Formula & Symmetry & Case & Functional & Remark & Result \\
\hline
gaseous N2H2 & - & name: diazene & ωB97X-D3(BJ) & - & ZPE 0.784 eV \\
monoclinic Hf$_{0.5}$Zr$_{0.5}$O$_2$ of space group P21/c doped with La at a 6.25% cation-site fraction and F at a 3.12% anion-site fraction & - & stress-free, one quasi-random Hf15Zr15La2O62F2 cell & HSE & not checked against measurements & computed band-gap energy (counting any defect levels) 5.59 eV \\
gas-phase reaction BaCl2 → BaCl + Cl & - & - & a collision-limit estimate on r2SCAN-D4//PBE0-D3(BJ) & not checked against measurements & maximum possible log10 k∞ at 200 °C, k∞ in s⁻¹ -38.7; maximum possible log10 k∞ at 300 °C, k∞ in s⁻¹ -29.2; maximum possible log10 k∞ at 400 °C, k∞ in s⁻¹ -22.5 \\
P in place of one Si atom 4.1 Å below the Si-terminated NbSi2(10-12) surface & - & - & BEEF-vdW on rescaled rev-vdW-DF2 geometries & the same calculation in rev-vdW-DF2 missed its lab check on pure metals & ΔE for host + PH$_3$(g) → host with P in place of one Si + 3/2 H$_2$(g) + Si(s) -0.34 eV \\
diamond cubic Si & Fd-3m & Se on Si's site next to a vacancy of Si, charge +1, spin 1/2, about Cs symmetry, nucleus: Si with 4 Si at 2.35 to 2.36 Å, 5.92 Å from the atom with the most spin, mean of 2 alike & DD-PBE0 on HSE06 geometries & the isotropic part lacks core polarization & Fermi-contact hyperfine coupling a for silicon-29 -11.1 MHz; ²⁹Si dipolar hyperfine coupling T (A∥ = a$_{iso}$ + 2T) -2.05 MHz \\
wurtzite GaN with Sc on 50% of the cation sites & - & (0001) film at -1% biaxial strain, one quasi-random Ga24Sc24N48 cell, lowest unconstrained path found for polarization reversal in 48 formula units & HSE06 on r2SCAN+rVV10 geometries & not checked against measurements & energy barrier to polarisation reversal, ΔE$_b$ 70.2 meV per formula unit \\
(101)-oriented α-cristobalite SiO$_2$ with a single-silanol surface concentration of 4.9 × 10¹⁴ cm⁻² & - & C atom (in C2H5S; bonded to 2 H, C and S) of the adsorbed product of the step OH* + EtSH → SEt* + H2O, coverage 0.61 per nm² & r2SCAN ΔSCF on r2SCAN+rVV10 geometries & not checked against measurements; the product may have lower forms & core-level C 1s binding-energy shift (relative to C bonded to 2 H, C and S in gaseous EtSH) -0.28 eV; initial-state part of the C 1s shift (relative to C bonded to 2 H, C and S in gaseous EtSH) 0.68 eV; final-state (screening) part of the C 1s shift (relative to C bonded to 2 H, C and S in gaseous EtSH) -0.96 eV \\
monoclinic (P21/c) Hf0.5Zr0.5O2 with La on 12.5% of the cation sites and F on 6.25% of the anion sites & - & stress-free, one quasi-random Hf14Zr14La4O60F4 cell & DFT-LDA & not checked against measurements & min(a$_{pc}$, b$_{pc}$, c$_{pc}$) 5.178 Å; intermediate pseudo-cubic cell parameter 5.189 Å; largest pseudocubic lattice parameter 5.324 Å \\
rocksalt YTe & - & r2SCAN structure & PBEsol + Boltzmann transport with a constant relaxation time & the same calculation in r2SCAN missed its lab check on Hall coefficients for a constant mean free path; without dispersion, so weakly bound layers or chains may lie too far apart; the lattice has imaginary phonons at 295 K in one or more functionals & initial slope dρ_H/dB of the ordinary Hall resistivity at 295 K (negative if electron-like) -2.79 ×10⁻¹⁰ m³/C \\
the gas-phase reaction Pt(CO)3(CNMe) → Pt(CO)3 + CNMe & - & CNMe: methyl isocyanide & PBE0-D3(BJ) & - & reactant Pt-C distance to the leaving group 2.012 Å; total Wiberg-Mayer bond index to the leaving ligand 0.51; relaxed force constant of the dissociating bond 172 N/m; net Bader charge on the leaving group in the reactant 0.06 e; D$_e$ (frozen fragment geometries) 155 kJ mol⁻¹ \\
gaseous CrS & - & name: chromium monosulfide & B2GP-PLYP-D3(BJ)//ωB97X-D3(BJ) & not checked against measurements & vertical ionization potential 7.60 eV; adiabatic ionization potential 7.59 eV; vertical electron affinity EA_v 1.66 eV; AEA 1.65 eV; vertical electron detachment energy of the anion 1.66 eV \\
dissociation step *CCHCHCCHC → *CCHCHC + *CHC on O/Ru(0001) with 9.8 O atoms per nm² already on the surface & - & 1.02 nm² cell & rev-vdW-DF2 & not checked against measurements & energy of reaction with all species adsorbed separately 0.42 eV \\
free-standing rutile (P42/mnm) TiO$_2$(001) slab with 10 cation layers & - & 2×2 cell, with 4 NH3 taken up on each face per 84 Å² cell & r2SCAN on r2SCAN+rVV10 geometries & not checked against measurements & surface energy (mean of both faces, relative to the crystal and free NH3 at 0 K) 0.61 J m-2; binding energy per adsorbed NH$_3$ relative to the pristine film (negative for favorable binding) -1.084 eV \\
diffusion of the Si vacancy along the coincidence interface of Si-terminated NiSi2(111) with Ti-terminated TiN(111) & - & matched at 7:12 surface cells, rotated by 10.9°, TiN strained by -2.8% and -2.8% & r²SCAN & this method missed its lab check; an idealized interface & energy barrier to migration along [$\bar{1}$01] 1.55 eV; energy barrier to migration along [1$\bar{2}$1] 1.55 eV; minimum migration barrier over directions, relative to the bulk value 0.17 eV; migration barrier in the easiest direction minus the bulk's, plus the segregation energy 0.29 eV \\
initially bare surface of amorphous InGaZnO$_4$ with sulfur replacing 6.0 oxygen atoms per square nanometer & - & 1.16 nm² cell & r2SCAN+rVV10 & a rebuilt layer, which a real surface needn't reach; one patch of a glass that a learned potential made & valence band edge of the top half of the slab, referenced to the vacuum level -6.77 eV; local LUMO energy in the slab's upper half (vacuum level as zero) -5.09 eV \\
unimolecular decomposition of GeOBr(g) to GeO(g) and Br(g) & - & - & B2GP-PLYP-D3(BJ)//ωB97X-D3(BJ) & not checked against measurements & dissociation energy at 0 K 0.65 eV \\
gaseous SnCl2(OMe) & - & name: dichloro(methoxo)tin & ωB97M-V without VV10//ωB97X-D3(BJ) & not checked against measurements & static isotropic electronic polarizability α$_{iso}$ 13.2 Å3 \\
clean ($\bar{1}$11) surface of monoclinic ZrO$_2$ & - & ordered monolayer of the amine C12H27N (R-NH2 → RNH2*, R = dodecyl) & BEEF-vdW on rev-vdW-DF2 geometries & this kind of calculation missed its lab check & optimal packing density in terms of energy per molecule, comparing 2.25 and 4.51 2.25 molecules/nm² \\
amorphous 1:2:1 indium-gallium-zinc oxide & - & O atom (bonded to 1 In, 2 Ga and 1 Zn; 2.86 Å from the defect) at an O vacancy holding one H (charge +1; as H on metal; the missing O was bonded to 1 In and 2 Ga; nearest metals Ga at 1.9 Å, In at 2.0 Å, Ga at 2.9 Å, In at 3.1 Å and Zn at 3.3 Å) & r²SCAN & such values missed their lab check; a learned potential made the glass; includes a lasting rearrangement of the glass & ¹⁷O quadrupolar coupling constant C_Q 2.40 MHz; EFG asymmetry parameter η 0.09 \\
isolated niobium atom on a free-standing hexagonal BN monolayer with a divacancy & - & where it lands, in a periodic sheet of 70 atoms & r2SCAN+rVV10 & - & top filled electronic level, measured from the vacuum level on the side where the atom sits -4.15 eV; LUMO energy relative to the vacuum level on the atom's side -2.80 eV \\
Ta(NH)Cl$_5$* isomerization to Ta(HCl)NCl$_4$* on ε-TaN(10$\bar{1}$1) (N termination) & - & - & harmonic transition-state theory on optB88-vdW//rev-vdW-DF2 & the same calculation in rev-vdW-DF2 missed its lab check on barriers; the path may rise further; only an estimate, as no saddle converged & log10 of the rate constant of the forward reaction in s⁻¹ at 200 °C 4.4; log10 of the rate constant of the forward reaction in s⁻¹ at 300 °C 6.4; log10 of the rate constant of the forward reaction in s⁻¹ at 400 °C 7.9; log10 of the reverse rate constant in s⁻¹ at 300 °C 13.1 \\
Si3Ge (P-4m2) with B on 12.5% of the Ge sites (1.5×10²¹ cm⁻³) & - & ordered alloy, periodic array of neutral dopants, at the undoped r2SCAN lattice, no spin-orbit coupling & TASK on r2SCAN geometries & not checked against measurements & energy of the conduction valley at 0.33 of the way from Γ to Z relative to the band edge (undoped host) 0.254 eV; change on doping in the energy of the conduction valley at 0.33 of the way from Γ to Z relative to the band edge -0.037 eV \\
the reaction SiHI2* → SiI2* + H* on Si-terminated hexagonal MoSi2(10-11) & - & - & harmonic transition-state theory on optB88-vdW//rev-vdW-DF2 & the same calculation in rev-vdW-DF2 missed its lab check on barriers; the surface itself rearranges; an adsorbate has partly split; the saddle has no imaginary mode on a rigid slab; the barrier may be too low, as DFT didn't follow the whole path & log10 of the rate constant of the forward reaction in s⁻¹ at 200 °C 11.1; log10 of the rate constant of the forward reaction in s⁻¹ at 300 °C 11.4; log10 of the rate constant of the forward reaction in s⁻¹ at 400 °C 11.6 \\
Lu-substituted wurtzite GaN (4.17% cation-site substitution) & - & stress-free, one quasi-random Ga46Lu2N48 cell, uniform polarization reversal through the layered hexagonal structure & DFT-LDA & the same calculation in r2SCAN+rVV10 missed its lab check; real films switch at far lower fields & theoretical intrinsic coercivity from the steepest slope of the polarization-reversal path, forward 39.1 MV/cm; intrinsic E$_c$ from the steepest slope of the path (backward) 39.1 MV/cm \\
Mo(PhMe)2 adsorbed on Mo(110) & - & - & detailed balance with unit sticking on rev-vdW-DF2 & this method missed its lab check on binding energies & log10 of the desorption rate constant in s⁻¹ at 200 °C -5.0; log10 of the desorption rate constant in s⁻¹ at 300 °C -1.2; log10 of the desorption rate constant in s⁻¹ at 400 °C 1.5 \\
elementary step SiBr$_2$I* → SiBr$_2$* + I* over the silicon-terminated (021) facet of C49-phase TiSi$_2$ (axis convention a < c < b) & - & - & harmonic transition-state theory on r2SCAN+rVV10//rev-vdW-DF2 & the same calculation in rev-vdW-DF2 missed its lab check on barriers; a lower path, on which other bonds change too, may exist; the barrier may be far too high, as the path may not begin at the reactant's lowest pose & common logarithm of the rate constant of the back reaction in s⁻¹ per site, at 300 °C and unit coverages 2.5 \\
TiN & Fm$\bar{3}$m, No. 225 & surface step with line direction [011] on the (100) plane, unreconstructed, one layer high, from the vicinal (3 -1 1) surface with terraces 4.5 Å wide, lowest-energy edge termination in PBEsol at midway chemical potentials, whose least coordinated atom is N with 3 neighbours, with 0.5 more N atoms per period than the crystal and its terraces would have & GGA-PBEsol & such dipoles came out smaller than the few measured ones & step-edge dipole p$_{step}$ per unit cell along the step (positive if the work function drops) -0.598 D \\
amorphous HfO2 with 6.7 OH per nm² & - & reaction O-H* + MoO2Cl2 → O-MoO2Cl* + HCl at a full inhibitor layer of acetylacetone (enol) (bound by Hacac + OH* → C5H7O2* + H2O; 3.3 per nm²), 1.19 nm² cell & HSE06-D3(BJ)//r2SCAN+rVV10 & not checked against measurements; one patch of a glass that a learned potential made & final-state energy with products adsorbed, relative to reactants at infinite separation -0.25 eV; ΔE$_{rxn}$ (separated reactants → separated products) 0.14 eV \\
Sb-doped polar orthorhombic HfO$_2$ (Pca2₁) with Sb on 18.8% of cation sites and charge-compensating vacancies on 4.69% of O sites & - & stress-free, one quasi-random Hf26Sb6O61 cell & GGA-PBEsol & not checked against measurements & computed band-gap energy (counting any defect levels) 2.38 eV \\
aqueous cleavage of the Al-F bond of AlF2(H2O)3-F by F⁻ & - & 3 further explicit waters, etchant at 1 mol/L, a path on which the metal first binds the new group & PBE0-D3(BJ)/SMD//B3LYP-D4 & this method missed its lab check; the change with temperature is unreliable; ωB97M-V's barriers on metals are below measured ones & log10 of the reaction rate per bond in 1/s from the Eyring equation at 80 °C with 1 M etchant 5.6 \\
Zn and Ti co-doped wurtzite GaN (25% and 25% of cation sites, respectively) & - & stress-free, one quasi-random Ga24Zn12Ti12N48 cell, uniform polarization reversal through the layered hexagonal structure & DFT-LDA & not checked against measurements & energy barrier to polarisation reversal, ΔE$_b$ 213.5 meV per formula unit; end-point energy difference of the switching path (final minus initial) at fixed dopant arrangement 8.7 meV per formula unit; switched charge density along c divided by two (P$_s$) 130.0 μC/cm² \\
beryllium–oxygen neutral-atom pair in isolation & - & lowest electronic state found, classical scattering by the repulsive part of the potential, O striking Be at rest, by laboratory energy & scalar-relativistic r2SCAN & not checked against measurements & nuclear stopping cross-section S$_n$(E) at E = 278 eV 138 eV Å²; nuclear stopping cross-section S$_n$(E) at E = 833 eV 176 eV Å²; nuclear stopping cross-section S$_n$(E) at E = 2775 eV 204 eV Å²; nuclear stopping cross-section S$_n$(E) at E = 8326 eV 190 eV Å² \\